Relaxed structures from a DFT study of these cases:
- an As vacancy with added H near the interface of Al2O3 on Ga-terminated GaAs(001)
- an As vacancy near the interface of Al2O3 on Ga-terminated GaAs(001)

They can include metastable forms and reference structures, such as a clean host or a free molecule. Learned potentials proposed many of the starting structures, and made any amorphous part.

A periodic cell (Al56As47Ga56H3O95, charge +1, net moment 1 μB), relaxed in r2SCAN:
257
Lattice="11.3358 0 0 0 11.3358 0 -0.0466 0.1965 31.2178" pbc="T T T"
Ga 8.65 8.692 0.16
Ga 2.559 8.814 0.241
Ga 8.153 2.732 0.259
O 1.723 4.083 0.255
Ga 5.778 5.492 0.333
Ga 0.115 11.247 0.313
Ga 5.258 0.463 0.493
Ga 2.85 2.898 0.99
As 9.803 4.281 1.382
As 1.247 7.141 1.472
As 7.05 7.257 1.481
As 4.091 10.048 1.705
As 9.882 10.05 1.737
As 1.323 1.323 1.912
As 6.955 1.45 1.874
As 4.356 4.432 1.961
Ga 8.446 5.73 2.909
Ga 11.207 2.954 2.986
Ga 2.68 5.834 3.034
Ga 11.283 8.524 3.046
Ga 5.596 8.594 2.996
Ga 8.439 0.035 3.192
Ga 5.691 2.955 3.328
Ga 2.772 11.337 3.293
As 1.316 4.336 4.442
As 9.838 7.112 4.438
As 9.835 1.552 4.504
As 4.151 7.216 4.458
As 6.988 9.947 4.519
As 4.192 1.496 4.608
As 7.124 4.423 4.563
As 1.311 9.911 4.578
Ga 11.249 0.086 5.901
Ga 2.723 2.934 5.925
Ga 11.258 5.735 5.89
Ga 5.579 5.79 5.883
Ga 8.431 8.525 5.892
Ga 5.617 0.062 5.968
Ga 8.465 2.946 5.967
Ga 2.773 8.564 5.967
As 1.325 1.488 7.343
As 4.176 4.352 7.31
As 1.34 7.139 7.344
As 6.994 7.164 7.344
As 9.841 9.979 7.303
As 7.032 1.509 7.351
As 9.875 4.342 7.372
As 4.184 9.993 7.369
Ga 8.46 0.074 8.729
Ga 5.575 2.917 8.734
Ga 2.769 5.743 8.749
Ga 8.423 5.751 8.749
Ga 11.263 8.581 8.741
Ga 2.758 0.074 8.757
Ga 11.253 2.896 8.774
Ga 5.598 8.583 8.774
As 1.351 4.321 10.144
As 7.043 10.013 10.146
As 4.17 1.493 10.167
As 9.851 1.458 10.199
As 7.015 4.316 10.156
As 4.161 7.178 10.19
As 9.834 7.178 10.17
As 1.34 9.992 10.189
Ga 5.646 0.092 11.542
Ga 5.604 5.744 11.546
Ga 11.272 5.74 11.537
Ga 11.288 0.073 11.642
Ga 2.721 2.896 11.56
Ga 8.389 2.856 11.585
Ga 2.716 8.563 11.633
Ga 8.468 8.652 11.582
As 4.14 4.335 12.912
As 9.89 4.264 12.908
As 7.059 7.19 12.962
As 4.213 10.049 12.981
As 1.366 1.507 13.065
As 6.97 1.47 13.055
As 1.285 7.107 13.059
As 9.863 10.012 13.084
Ga 5.272 8.258 14.2
Ga 5.449 2.905 14.348
Ga 8.532 5.718 14.255
Ga 2.757 5.657 14.404
Ga 2.88 0.154 14.46
Ga 11.237 2.931 14.464
Ga 11.299 8.618 14.501
Ga 8.337 11.336 14.537
As 6.937 4.43 15.499
As 1.559 9.979 15.792
As 9.787 1.552 15.92
As 1.408 4.239 15.926
As 9.826 6.993 15.869
As 3.972 7.162 15.894
As 4.128 1.647 16.005
H 6.862 10.794 16.715
Ga 0.141 0.158 16.995
Ga 8.216 3.134 17.003
Ga 5.538 5.706 17.008
Ga 0.294 5.945 17.234
Ga 5.857 0.504 17.27
Ga 2.365 2.677 17.621
Ga 2.632 8.636 17.699
Ga 8.531 6.462 17.862
O 0.96 7.646 17.89
O 6.985 2.033 17.977
H 4.92 4.622 17.972
O 6.703 6.855 18.006
O 1.257 1.19 18.192
O 8.826 4.505 18.243
O 11.164 10.282 18.414
O 4.349 8.363 18.605
O 4.755 11.263 18.674
Al 11.106 8.571 18.837
O 0.023 5.118 18.882
O 2.797 3.857 19.021
O 9.581 7.561 19.047
O 2.352 9.956 19.207
Al 5.829 7.575 19.503
Al 1.106 11.245 19.538
Al 10.039 4.061 19.629
Al 7.323 2.341 19.677
Al 4.064 9.71 19.782
O 9.063 2.419 20.018
Al 5.088 0.761 20.131
Al 4.34 4.052 20.094
Al 1.39 4.779 20.121
O 6.368 3.792 20.154
O 4.911 6.023 20.218
O 6.811 0.752 20.339
O 0.281 3.205 20.329
O 1.897 6.631 20.298
O 7.325 6.924 20.446
O 6.062 9.316 20.376
O 0.008 8.649 20.622
O 4.311 2.234 20.72
Al 8.886 7.653 20.703
O 10.837 11.361 20.66
O 9.028 4.949 20.891
Al 7.198 5.218 20.87
O 1.822 0.868 20.99
O 8.748 9.38 21.049
Al 3.476 6.693 21.059
Al 9.688 1.248 21.184
O 3.865 8.43 21.156
Al 7.311 10.474 21.165
O 4.223 10.991 21.206
O 3.054 4.666 21.287
Al 0.598 7.115 21.426
Al 0.867 2.217 21.62
O 0.282 5.336 21.623
Al 10.398 9.893 21.553
Al 3.324 1.199 21.868
O 8.546 0.322 22.106
O 9.87 7.153 22.139
Al 5.002 9.284 22.272
Al 9.997 5.269 22.427
O 10.695 1.906 22.514
O 6.75 5.232 22.573
O 2.151 2.719 22.786
O 6.473 10.34 22.799
O 3.541 6.561 22.928
Al 2.975 4.474 23.044
O 1.048 7.689 23.046
O 6.032 7.881 23.039
O 6.662 2.127 23.246
O 9.003 3.867 23.315
O 10.771 9.765 23.272
Al 5.372 6.198 23.358
O 3.981 0.846 23.474
Al 7.217 3.806 23.539
O 4.622 4.376 23.632
O 3.719 9.4 23.62
Al 7.667 0.339 23.698
Al 10.65 7.599 23.847
Al 2.639 7.918 23.828
Al 9.827 2.448 23.961
O 10.66 5.803 24.048
Al 7.148 8.833 24.102
O 1.48 0.692 24.264
Al 5.341 1.609 24.28
O 8.273 10.171 24.489
Al 0.372 10.672 24.471
Al 3.073 10.891 24.477
Al 1.531 2.558 24.612
O 2.019 4.42 24.556
O 8.757 7.791 24.701
O 8.757 1.377 24.796
O 11.145 3.059 24.929
O 1.756 9.694 25.031
O 5.284 6.291 25.103
O 6.432 0.473 25.181
O 6.806 4.22 25.177
Al 5.001 4.449 25.432
Al 10.851 4.769 25.416
O 4.688 2.638 25.525
O 2.303 7.174 25.49
Al 9.469 9.385 25.509
O 11.011 8.194 25.558
O 6.124 8.954 25.628
O 10.593 10.783 25.821
O 3.987 11.393 25.947
Al 2.226 5.446 26.026
Al 1.32 8.468 26.249
O 9.374 5.124 26.33
Al 7.793 1.137 26.397
O 2.021 2.296 26.372
Al 5.846 7.337 26.366
Al 5.646 10.522 26.379
Al 8.939 7.091 26.512
Al 3.701 1.73 26.613
Al 7.597 4.559 26.738
O 3.734 4.85 26.652
O 0.611 5.203 26.743
O 7.323 6.499 26.846
O 7.919 2.766 27.017
O 8.855 8.91 27.094
O 4.596 7.226 27.594
Al 10.537 11.089 27.552
O 6.686 11.485 27.594
O 9.074 0.684 27.79
Al 0.855 2.296 27.776
O 6.023 4.511 27.796
O 2.079 9.012 27.767
O 4.821 9.829 27.851
O 0.698 0.551 28.02
O 10.66 3.154 27.982
O 9.944 6.916 27.988
Al 10.385 5.168 28.102
O 4.339 1.668 28.229
Al 4.483 5.531 28.27
Al 9.002 2.633 28.416
Al 3.734 8.529 28.403
O 11 9.691 28.499
O 8.596 4.504 28.722
Al 9.644 8.546 28.767
Al 4.8 11.299 28.787
Al 1.411 10.347 28.925
O 1.851 2.837 29.122
O 2.994 5.398 29.106
Al 7.676 11.447 29.212
Al 6.923 4.843 29.291
O 3.005 11.286 29.304
Al 3.123 1.716 29.545
O 0.073 5.332 29.588
O 5.654 6.014 29.735
O 8.415 9.836 29.706
Al 1.693 4.574 29.798
O 8.269 1.838 29.868
O 3.515 8.482 30.082
O 5.997 11.439 30.08
H 10.764 0.948 30.391
O 9.769 7.718 30.466
O 1.154 10.127 30.706
O 6.894 4.215 30.926
O 3.933 1.967 31.063
Ga 10.84 6.254 31.143

A periodic cell (Al56As47Ga56H3O95, charge +1, net moment 1 μB), relaxed in r2SCAN:
257
Lattice="11.3358 0 0 0 11.3358 0 -0.0466 0.1965 31.2178" pbc="T T T"
Ga 8.648 8.697 0.166
Ga 2.556 8.818 0.237
Ga 8.151 2.737 0.263
O 1.721 4.09 0.269
Ga 5.777 5.498 0.338
Ga 0.114 11.251 0.314
Ga 5.258 0.468 0.494
Ga 2.854 2.901 0.989
As 9.806 4.284 1.378
As 1.251 7.143 1.47
As 7.056 7.258 1.483
As 4.094 10.047 1.699
As 9.885 10.051 1.738
As 1.33 1.323 1.908
As 6.96 1.449 1.875
As 4.361 4.433 1.963
Ga 8.456 5.731 2.904
Ga 11.217 2.959 2.973
Ga 2.686 5.836 3.026
Ga 11.292 8.527 3.04
Ga 5.603 8.596 2.986
Ga 8.446 0.035 3.189
Ga 5.701 2.956 3.324
Ga 2.781 11.339 3.285
As 1.328 4.336 4.433
As 9.851 7.112 4.43
As 4.166 7.214 4.445
As 9.85 1.552 4.49
As 6.997 9.942 4.513
As 4.204 1.495 4.601
As 7.139 4.421 4.556
As 1.325 9.911 4.569
Ga 11.265 0.09 5.885
Ga 2.741 2.938 5.912
Ga 8.484 2.941 5.95
Ga 11.276 5.738 5.878
Ga 5.596 5.791 5.868
Ga 8.445 8.523 5.88
Ga 2.793 8.563 5.949
Ga 5.63 0.059 5.956
As 1.347 1.488 7.327
As 7.055 1.502 7.33
As 4.199 4.354 7.295
As 1.368 7.138 7.327
As 7.015 7.156 7.333
As 9.861 9.98 7.283
As 9.896 4.337 7.352
As 4.2 9.986 7.356
Ga 2.776 0.071 8.737
Ga 8.481 0.069 8.706
Ga 5.605 2.914 8.706
Ga 8.445 5.736 8.729
Ga 2.802 5.75 8.735
Ga 11.294 8.587 8.711
Ga 11.287 2.906 8.751
Ga 5.618 8.575 8.757
As 4.206 1.485 10.129
As 1.391 4.32 10.127
As 7.025 4.314 10.144
As 9.881 7.16 10.121
As 7.076 10 10.122
As 9.876 1.467 10.167
As 4.192 7.176 10.184
As 1.37 9.984 10.175
Ga 2.766 2.879 11.524
Ga 8.436 2.887 11.547
Ga 11.314 5.744 11.511
Ga 8.461 8.562 11.522
Ga 5.638 11.383 11.504
Ga -0.002 0.099 11.59
Ga 5.628 5.755 11.558
Ga 2.783 8.582 11.635
As 4.166 4.305 12.893
As 9.934 4.278 12.899
As 1.397 1.52 13.039
As 6.952 1.498 13.004
As 1.323 7.123 13.026
As 7.072 7.181 12.951
As 9.915 9.937 12.989
As 4.274 10.028 12.975
Ga 8.704 0.307 14.144
Ga 8.552 5.731 14.224
Ga 2.953 0.179 14.39
Ga 5.488 2.961 14.407
Ga 11.299 2.963 14.45
Ga 2.729 5.602 14.356
Ga 5.726 8.647 14.432
Ga 0.047 8.642 14.501
As 7.074 4.382 15.547
As 4.24 7.021 15.592
As 9.889 7.058 15.811
As 1.72 9.948 15.752
As 9.905 1.452 15.882
As 4.136 1.663 15.995
As 1.343 4.328 15.968
H 6.748 10.688 16.707
Ga 8.274 2.934 16.993
Ga 5.669 5.704 17.004
Ga 0.31 11.435 16.983
Ga 2.985 8.217 17.216
Ga 5.807 0.448 17.286
Ga 0.223 6.057 17.375
Ga 2.385 2.753 17.596
Ga 8.423 7.285 17.667
O 1.238 7.656 17.858
O 6.974 1.898 17.969
H 4.977 4.697 17.969
O 6.624 7.085 17.963
O 1.298 1.266 18.175
O 8.945 4.039 18.24
O 11.236 10.38 18.442
O 4.258 8.415 18.578
O 4.644 11.244 18.682
O 2.823 3.894 19.013
O 0.008 5.155 18.953
O 9.521 7.571 19.03
Al 0.71 8.901 19.029
O 2.113 9.988 19.472
Al 1.025 0.124 19.615
Al 10.026 3.974 19.626
Al 5.769 7.616 19.569
Al 7.345 2.323 19.657
Al 3.875 9.725 19.765
Al 5.067 0.731 20.137
O 6.355 3.785 20.117
Al 4.34 4.055 20.116
Al 1.371 4.778 20.149
O 9.031 2.349 20.172
O 4.84 6.033 20.183
O 6.785 0.722 20.343
O 0.276 3.186 20.322
O 1.829 6.642 20.34
O 6.046 9.312 20.406
O 7.268 6.908 20.458
Al 8.864 7.627 20.646
O 4.308 2.228 20.727
O 0.046 8.626 20.658
O 10.821 11.354 20.732
Al 7.22 5.193 20.849
O 9.028 4.92 20.884
O 1.787 0.986 21.031
Al 3.423 6.678 21.066
O 3.847 8.411 21.112
O 8.728 9.345 21.09
Al 7.302 10.458 21.192
O 4.155 10.983 21.203
Al 9.663 1.207 21.296
O 3.025 4.664 21.296
Al 0.509 7.064 21.48
Al 10.39 9.836 21.547
Al 0.834 2.306 21.7
O 0.3 5.257 21.707
Al 3.311 1.221 21.874
O 9.897 7.121 22.091
O 8.507 0.282 22.167
Al 4.971 9.284 22.238
Al 9.973 5.236 22.435
O 6.718 5.208 22.549
O 10.684 1.911 22.584
O 6.432 10.327 22.822
O 2.126 2.768 22.852
O 3.501 6.563 22.932
O 5.993 7.875 23.031
Al 2.926 4.516 23.07
O 1.009 7.659 23.085
O 6.633 2.12 23.257
O 8.974 3.86 23.334
Al 5.351 6.192 23.349
O 10.733 9.736 23.289
O 3.955 0.85 23.475
Al 7.188 3.799 23.535
O 4.582 4.386 23.633
O 3.676 9.399 23.591
Al 7.627 0.344 23.732
Al 2.6 7.922 23.843
Al 10.61 7.603 23.864
Al 9.799 2.462 24.018
O 10.602 5.807 24.063
Al 7.101 8.853 24.085
O 1.457 0.695 24.28
Al 5.308 1.616 24.287
O 8.223 10.181 24.529
Al 0.345 10.671 24.467
Al 3.045 10.89 24.47
Al 1.51 2.575 24.646
O 1.983 4.457 24.599
O 8.743 7.803 24.686
O 8.724 1.382 24.829
O 11.124 3.073 24.973
O 1.727 9.687 25.028
O 5.262 6.29 25.097
O 6.394 0.487 25.201
O 6.775 4.213 25.176
Al 4.968 4.455 25.427
Al 10.847 4.791 25.435
O 4.646 2.645 25.525
O 2.293 7.188 25.517
Al 9.438 9.39 25.512
O 10.979 8.183 25.587
O 6.085 8.956 25.622
O 10.572 10.783 25.823
O 3.956 11.388 25.947
Al 2.212 5.467 26.065
O 9.36 5.124 26.348
Al 1.292 8.473 26.262
Al 7.765 1.145 26.419
O 2.003 2.302 26.395
Al 5.827 7.337 26.357
Al 5.621 10.522 26.379
Al 8.93 7.095 26.514
Al 3.678 1.724 26.618
Al 7.575 4.566 26.729
O 3.726 4.858 26.67
O 0.592 5.228 26.776
O 7.309 6.501 26.828
O 7.902 2.777 27.037
O 8.832 8.91 27.1
O 4.589 7.229 27.6
Al 10.518 11.09 27.554
O 6.662 11.487 27.607
O 9.053 0.683 27.802
Al 0.839 2.297 27.798
O 6.023 4.519 27.812
O 2.065 9.019 27.773
O 4.804 9.833 27.854
O 0.68 0.552 28.029
O 10.65 3.156 28.003
O 9.917 6.918 28.004
Al 10.372 5.174 28.118
O 4.331 1.671 28.229
Al 4.485 5.536 28.281
Al 8.99 2.646 28.432
Al 3.722 8.532 28.403
O 10.984 9.693 28.5
O 8.601 4.507 28.757
Al 9.628 8.55 28.769
Al 4.801 11.304 28.787
Al 1.399 10.352 28.926
O 1.841 2.838 29.14
O 3 5.394 29.125
Al 7.671 11.449 29.217
Al 6.926 4.851 29.303
O 2.998 11.29 29.309
Al 3.12 1.718 29.549
O 0.074 5.341 29.598
O 5.66 6.028 29.744
O 8.406 9.837 29.714
Al 1.69 4.578 29.81
O 8.263 1.841 29.879
O 3.51 8.478 30.083
O 5.992 11.441 30.086
H 10.757 0.957 30.399
O 9.768 7.726 30.475
O 1.147 10.128 30.707
O 6.885 4.217 30.937
O 3.936 1.972 31.064
Ga 10.837 6.264 31.146

A periodic cell (Al56As47Ga56H3O95, charge -1, net moment 1 μB), relaxed in r2SCAN:
257
Lattice="11.3358 0 0 0 11.3358 0 -0.0466 0.1965 31.2178" pbc="T T T"
O 1.726 4.094 0.243
Ga 8.649 8.701 0.163
Ga 2.568 8.827 0.235
Ga 8.15 2.743 0.275
Ga 5.778 5.506 0.336
Ga 0.114 11.258 0.318
Ga 5.252 0.473 0.485
Ga 2.845 2.905 0.982
As 9.795 4.298 1.392
As 1.242 7.163 1.48
As 7.039 7.273 1.494
As 4.08 10.064 1.71
As 9.866 10.066 1.745
As 1.31 1.343 1.917
As 6.936 1.463 1.883
As 4.341 4.447 1.963
Ga 8.428 5.741 2.931
Ga 11.187 2.965 3.009
Ga 5.575 8.606 3.018
Ga 2.661 5.843 3.055
Ga 11.261 8.536 3.063
Ga 8.41 0.043 3.214
Ga 5.664 2.965 3.345
Ga 2.747 11.348 3.305
As 9.802 1.567 4.522
As 1.283 4.354 4.466
As 9.808 7.128 4.457
As 4.119 7.234 4.479
As 6.948 9.961 4.548
As 4.155 1.51 4.624
As 7.093 4.437 4.581
As 1.279 9.929 4.595
Ga 11.204 0.095 5.936
Ga 11.214 5.747 5.93
Ga 5.542 5.802 5.916
Ga 8.39 8.535 5.929
Ga 5.558 0.071 6.011
Ga 2.682 2.942 5.959
Ga 8.424 2.954 6
Ga 2.728 8.577 6.002
As 4.131 4.364 7.333
As 9.787 9.997 7.335
As 1.271 1.503 7.375
As 6.984 1.516 7.374
As 9.819 4.359 7.411
As 1.283 7.161 7.374
As 6.947 7.178 7.378
As 4.108 10.014 7.419
Ga 2.655 0.081 8.842
Ga 8.39 0.078 8.783
Ga 5.524 2.921 8.771
Ga 11.193 2.903 8.823
Ga 2.716 5.76 8.779
Ga 8.359 5.76 8.816
Ga 5.543 8.602 8.818
Ga 11.197 8.599 8.798
As 4.117 1.499 10.195
As 9.773 1.473 10.243
As 1.294 4.339 10.167
As 6.937 4.317 10.205
As 4.095 7.197 10.206
As 9.76 7.209 10.221
As 6.979 10.022 10.2
As 1.208 10.015 10.285
Ga 5.557 0.086 11.619
Ga 2.666 2.904 11.585
Ga 5.521 5.765 11.594
Ga 11.217 5.768 11.571
Ga 8.317 2.863 11.654
Ga 2.671 8.596 11.672
Ga 8.363 8.64 11.693
Ga 11.085 11.397 11.793
As 9.825 4.306 12.941
As 4.038 4.372 12.946
As 6.902 7.194 13.005
As 4.165 10.001 13.021
As 1.297 1.511 13.058
As 6.889 1.482 13.117
As 1.223 7.16 13.06
As 9.578 10.056 13.301
Ga 8.434 5.78 14.265
Ga 2.833 0.152 14.432
Ga 5.392 2.974 14.375
Ga 2.659 5.7 14.449
Ga 11.207 2.954 14.451
Ga 5.439 8.507 14.521
Ga 11.188 8.626 14.515
Ga 7.946 11.419 14.961
H 6.38 9.345 15.45
As 6.954 4.418 15.566
As 9.836 1.491 15.844
As 1.534 9.958 15.768
As 1.299 4.28 15.948
As 9.806 7.048 15.851
As 3.961 7.108 15.882
As 4.114 1.614 15.975
Ga 8.272 2.977 16.92
Ga 0.202 0.182 17.002
Ga 6.102 0.429 16.964
Ga 5.627 5.787 17.053
Ga 0.161 5.973 17.34
Ga 8.257 8.087 17.493
Ga 2.387 2.711 17.587
Ga 2.703 8.537 17.614
O 7.013 1.876 17.912
O 0.97 7.649 17.907
O 6.711 7.067 17.963
H 5.052 4.702 18.076
O 1.303 1.23 18.198
O 5.083 11.103 18.445
O 8.758 3.758 18.495
O 11.23 10.366 18.468
O 4.372 8.311 18.608
O -0.018 5.071 18.949
Al 11.2 8.655 18.858
O 2.832 3.9 18.965
O 9.606 7.827 18.965
O 2.441 10.01 19.144
Al 7.617 2.469 19.517
Al 5.888 7.569 19.52
Al 1.198 11.271 19.541
Al 10.1 3.886 19.704
Al 4.136 9.704 19.689
Al 5.355 0.76 19.834
Al 4.449 4.057 19.998
O 6.469 3.79 20.119
Al 1.453 4.73 20.124
O 4.977 6.045 20.218
O 7.025 0.74 20.281
O 9.202 2.326 20.325
O 1.937 6.586 20.286
O 0.402 3.158 20.384
O 7.401 6.899 20.431
O 6.151 9.256 20.424
O 4.444 2.186 20.462
Al 8.949 7.653 20.621
O 0.133 8.638 20.636
Al 7.311 5.193 20.835
O 10.977 11.304 20.792
O 9.124 4.922 20.905
O 1.951 0.872 21.002
Al 3.526 6.7 21.012
O 4.423 11.018 20.978
O 3.892 8.449 21.12
O 8.82 9.36 21.1
O 3.153 4.618 21.245
Al 7.401 10.494 21.17
Al 9.799 1.133 21.361
Al 0.651 7.074 21.427
Al 3.568 1.112 21.631
Al 10.485 9.809 21.587
Al 0.973 2.179 21.692
O 0.395 5.292 21.693
O 9.975 7.147 22.075
O 8.622 0.244 22.226
Al 5.105 9.237 22.19
Al 10.075 5.262 22.421
O 10.822 1.833 22.648
O 6.818 5.213 22.55
O 6.522 10.318 22.812
O 2.147 2.814 22.854
O 3.583 6.565 22.887
Al 2.985 4.495 23.009
O 1.108 7.686 23.043
O 6.086 7.861 23.028
O 6.72 2.122 23.247
O 4.045 0.851 23.329
O 9.076 3.861 23.347
Al 5.422 6.176 23.307
O 10.792 9.702 23.336
Al 7.285 3.799 23.52
O 3.779 9.423 23.544
O 4.647 4.387 23.593
Al 7.697 0.355 23.739
Al 10.712 7.633 23.831
Al 2.708 7.934 23.785
Al 9.891 2.454 24.017
O 10.681 5.839 24.059
Al 7.175 8.867 24.076
Al 5.353 1.624 24.222
O 1.544 0.71 24.27
Al 3.118 10.919 24.375
Al 0.426 10.694 24.468
Al 1.571 2.613 24.608
O 2.066 4.486 24.578
O 8.273 10.203 24.572
O 8.805 7.82 24.686
O 8.789 1.403 24.846
O 11.19 3.094 24.993
O 1.816 9.702 24.981
O 5.307 6.29 25.065
O 6.44 0.512 25.186
O 6.822 4.208 25.163
Al 5.006 4.458 25.376
Al 10.897 4.812 25.425
O 4.669 2.648 25.462
O 2.383 7.208 25.48
Al 9.521 9.398 25.493
O 11.06 8.193 25.575
O 6.13 8.965 25.605
O 10.651 10.796 25.825
O 4.012 11.413 25.869
Al 2.276 5.488 26.033
Al 1.378 8.492 26.21
O 9.406 5.136 26.347
Al 5.86 7.343 26.324
Al 5.659 10.538 26.34
Al 7.806 1.165 26.409
O 2.046 2.318 26.374
Al 8.972 7.115 26.497
Al 3.716 1.731 26.57
Al 7.609 4.579 26.714
O 3.787 4.869 26.654
O 0.653 5.252 26.761
O 7.348 6.516 26.805
O 7.937 2.793 27.047
O 8.9 8.933 27.089
O 4.631 7.248 27.585
Al 10.553 11.101 27.554
O 6.686 11.504 27.598
O 2.097 9.041 27.747
O 9.084 0.691 27.803
Al 0.875 2.318 27.763
O 6.076 4.537 27.818
O 4.823 9.858 27.816
O 0.711 0.574 28.025
O 10.685 3.174 27.998
O 9.946 6.931 27.999
Al 10.406 5.19 28.109
O 4.359 1.685 28.189
Al 4.532 5.549 28.264
Al 9.025 2.665 28.439
Al 3.753 8.553 28.38
O 11.015 9.719 28.524
O 8.647 4.524 28.775
Al 9.663 8.564 28.765
Al 4.842 11.326 28.753
Al 1.433 10.371 28.92
O 1.875 2.86 29.11
O 3.054 5.399 29.123
Al 7.698 11.464 29.21
Al 6.969 4.874 29.308
O 3.034 11.307 29.283
Al 3.149 1.736 29.515
O 0.109 5.368 29.587
O 5.7 6.054 29.74
O 8.419 9.846 29.707
Al 1.724 4.595 29.788
O 8.284 1.853 29.881
O 3.51 8.502 30.06
O 6.008 11.458 30.076
H 10.757 0.953 30.395
O 9.777 7.734 30.473
O 1.178 10.162 30.706
O 6.889 4.223 30.935
O 3.936 1.983 31.047
Ga 10.852 6.266 31.148
